Calculated properties

Calculations on the gas-phase dissociative ionization e⁻ + AsFCl2 → AsCl2⁺ + F + 2 e⁻ with B2GP-PLYP-D3(BJ)//ωB97X-D3(BJ) (remark: not checked against measurements) yield a thermochemical threshold at 0 K of 13.08 eV. With r2SCAN-D4//ωB97X-D3(BJ), we obtain for dissociative electron capture by gaseous TiHCl₂ to give TiCl₂ + H⁻ (remark: not checked against measurements) a thermochemical threshold at 0 K of 1.82 eV. With r2SCAN-D4//ωB97X-D3(BJ), we obtain for the electron-induced dipolar dissociation of gaseous GaH₂(NiPr₂) into H⁻ and GaH(NiPr₂)⁺ (remark: not checked against measurements) a thermochemical threshold at 0 K of 8.57 eV. Calculations on the gas-phase dissociative ionization e⁻ + MnO3Cl → MnO2Cl⁺ + O + 2 e⁻ with PBE0-D3(BJ)//ωB97X-D3(BJ) (remark: not checked against measurements; the double hybrid and the other functionals disagree) yield a thermochemical threshold at 0 K of 13.69 eV. With CCSD(T)//ωB97X-D3(BJ), we obtain for the dissociative attachment process e + CHBr → H + CBr⁻ in the gas phase (remark: not checked against measurements; a ground state's spin is unsure; spin-contaminated) a thermochemical threshold at 0 K of 1.92 eV. With r2SCAN-D4//ωB97X-D3(BJ), we obtain for the gas-phase dissociative electron attachment e⁻ + SiCl(OMe) → Si(OMe)⁻ + Cl (remark: not checked against measurements) a thermochemical threshold at 0 K of 3.99 eV. With B2GP-PLYP-D3(BJ)//ωB97X-D3(BJ), we obtain for the formation of the RhF⁺/NH₂⁻ ion pair in electron collisions with free RhF(NH₂) molecules (remark: not checked against measurements; a ground state's spin is unsure) a thermochemical threshold at 0 K of 11.29 eV. With B2GP-PLYP-D3(BJ)//ωB97X-D3(BJ), we obtain for the reaction LaCl₂(g) + e⁻ → LaCl⁺(g) + Cl(g) + 2e⁻ (remark: not checked against measurements) a thermochemical threshold at 0 K of 10.94 eV. With B2GP-PLYP-D3(BJ)//ωB97X-D3(BJ), we obtain for the reaction Ru(CO)₂(NH₃)(g) + e⁻ → Ru(CO)₂⁺(g) + NH₃(g) + 2e⁻ (remark: not checked against measurements) a thermochemical threshold at 0 K of 9.37 eV. With B2GP-PLYP-D3(BJ)//ωB97X-D3(BJ), we obtain for the capture of a free electron by vapor-phase GaH(NH₂)₂ with dissociation to GaH(NH₂)⁻ + NH₂ (remark: not checked against measurements) a thermochemical threshold at 0 K of 2.75 eV. Calculations on the gas-phase dissociative electron attachment e⁻ + HNMe2 → NMe2⁻ + H (parent molecule: dimethylamine) with B2GP-PLYP-D3(BJ)//ωB97X-D3(BJ) (remark: not checked against measurements) yield a thermochemical threshold at 0 K of 3.40 eV. With PBE0-D3(BJ)//ωB97X-D3(BJ), we obtain for the gas-phase dissociative electron attachment e⁻ + BHMe2 → BMe2⁻ + H (remark: not checked against measurements) a thermochemical threshold at 0 K of 4.34 eV.